Simulation summary

According to rigid-ion Morse (force field), the (010) surface of SnSiO4 (space group P21/c) (6.8 Å film) has a surface formation energy of 1.63 J m-2.
At the r²SCAN level, an Au substitutional on Pt (next to 4 Mn, 6 Ni and 2 Pt) in MnFePtNi5 (space group Pmm2, #25) (1 of 4 replaced) shows a density of electronic states g(E) within roughly 0.4 eV on either side of the Fermi level of 0.505 states/eV per atom, a spin polarization ratio near the Fermi energy of -40.98 %, a total spin magnetic moment of the cell of 43.02 μB and a maximum site-projected spin moment of 3.689 μB.
At the GGA-PBEsol level, TaMoCN (11-20) (space group P-6m2, #187) (slab thickness = 10.8 Å) shows a surface formation energy of 1.47 J m-2.
According to RPBE+U, a (010)-oriented film of TiSnO4 (thickness ≈ 10 Å, indexed as {110} in the underlying tetragonal cell, S substituted for the outermost O) has a WF of 5.68 eV.
At the r²SCAN level, LuNi2B2C (100) (space group I4/mmm, #139) (slab thickness = 6.9 Å) shows a WF of 4.31 eV.
According to r²SCAN, ZrO2 (100) (space group P4_2/nmc, #137) (slab thickness = 21.7 Å) has a valence band maximum below the vacuum level of 6.03 eV.
At the GGA-PBEsol level, a Zr substitutional on Ta (site 1 of 2) in ordered Na0.5Li0.5TaO3 (space group R3, #146) (1 of 8 replaced) (remark: doubtful) shows a total spin magnetic moment of the cell of 0.999 μB and a maximum site-projected spin moment of 0.098 μB.
According to GGA-PBEsol, a neutral interstitial Cu atom in 2H-Ge (cell size N_atoms = 48) has a largest displacement of a host atom of 0.036 Å.
At the r²SCAN level, ordered Si1.5Ge1.5N4 (space group Pm, #6) shows an average electronic part of the relative permittivity of 4.359 and a static refractive index n(0) averaged over directions of 2.088.
According to r²SCAN, ordered TiGe0.5Si1.5 (100) (space group C2, #5) (slab thickness = 8.4 Å) (remark: doubtful: it includes the strain energy of another functional's geometry) has a surface formation energy of 1.78 J m-2.
At the GGA-PBEsol level, a N substitutional on O in SrPd3O4 (space group Pm-3n, #223) (1 of 16 replaced) shows an energy of substitution of 2.87 eV.
At the HSE06@PBE level, ordered Mg0.5Hg0.5Se0.5Te0.5 (space group Cm, #8) shows a theoretical band gap E_g of 0.89 eV.
According to DFT-LDA, PtNi6 (space group C2/m, #12) has a density of electronic states g(E) within roughly 0.2 eV on either side of the Fermi level of 1.617 states/eV per atom, a spin polarization ratio near the Fermi energy of -73.82 % and a maximum site-projected spin moment of 0.684 μB.
According to r²SCAN, a neutral Hf vacancy (site 2 of 2) in Hf2ZrSe3Te3 (space group P3m1, #156) (cell size N_atoms = 36) has a density of electronic states g(E) within roughly 0.4 eV on either side of the Fermi level of 0.225 states/eV per atom.
According to PET-OMat-S (machine-learned potential), HfNbW4Zr2Si8 (space group Pm, #6) has a speed of sound (shear waves, polycrystal) of 3.078 km s⁻¹ and an elastic Debye temperature θ_D of 409.2 K.
At the r²SCAN level, a neutral Li interstitial in cubic SrF2 (space group Fm-3m) (24-atom cell, F-rich) shows a defect formation enthalpy ΔH_f of 2.83 eV.
At the revPBE level, the (010) surface of SnGeS2 (space group Cm) (7.8 Å film) shows a valence band maximum below the vacuum level of 4.53 eV.
At the GGA-PBEsol level, ordered Sn0.25Si0.25Ge0.5 (space group I-42d, #122) shows a mean atomic volume of 24.6 A^3/atom.
According to revTPSS, TiNiGe (space group Pnma) (remark: doubtful: it includes the strain energy of another functional's geometry) has a formation enthalpy of -0.77 eV/atom.
According to SevenNet-0 (machine-learned potential), a neutral O vacancy in CdO (space group F-43m) (32-atom cell, O-rich) has a defect formation enthalpy ΔH_f of 2.55 eV.
At the RPBE level, a neutral Ba vacancy in orthorhombic perovskite BaTiO3 (30-atom simulation cell, +2.4% equibiaxial strain parallel to (001)) (remark: doubtful) shows a total spin magnetic moment of the cell of 1.974 μB and a maximum site-projected spin moment of 0.164 μB.
According to GGA-PBEsol, AlB2P2As (11-20) (space group P3m1, #156) (slab thickness = 10.0 Å) has an average nearest-neighbor distance of 2.053 Å, a film thickness (nucleus to nucleus) of 10.01 Å and a shortest interatomic distance d_min of 1.901 Å.
At the PBE+D3(BJ) level, an isolated sheet of 1T-TiTe2 (space group P-3m1, #164) (1L) shows an energy of cleavage of 0.63 J m-2.
According to GGA-PBE, ordered Si0.625Ge0.375 (space group P-43m, #215) has a bulk modulus K of 78 GPa.
According to r²SCAN, In5GaSb3As3 (space group Cm, #8) has a ΔH_mix relative to In5GaAs6 (Cm) and In5GaSb6 (Cm) of 17.40 meV/atom.
At the GGA-PBEsol level, Nb2O5 (010) (space group Pmmn, #59) (slab thickness = 19.3 Å) shows a valence band maximum below the vacuum level of 5.82 eV. In the lab, Nb2O5 (phase not stated) shows an ionisation energy of 7.79 eV.
According to PBE+D3(BJ), wurtzite GeC has a mean atomic volume of 12.2 A^3/atom.
According to GGA-PBE, RuNiSi2 (100) (space group P2_1, #4) (slab thickness = 4.6 Å) has a WF of 4.46 eV.
At the PBE+D3(BJ) level, an isolated sheet of SnSSe (space group P3m1, #156) (5 layers thick) (remark: doubtful) shows a valence band maximum below the vacuum level of 6.22 eV.
At the EAM (force field) level, Ni2Cu3Ag (space group Amm2, #38) shows a mean atomic volume of 12.7 A^3/atom.
According to GGA-PBE, CsCl-type TiZn (110) (slab thickness = 10.9 Å) (remark: doubtful: it includes the strain energy of another functional's geometry) has a surface formation energy of 1.86 J m-2.
According to PET-MAD-S 1.6 (machine-learned potential), P substituting for S in TaMoS2Se2 (space group P-6m2) (1 in 8) (remark: doubtful: it includes the strain energy of another functional's geometry) has an energy of substitution of 1.92 eV.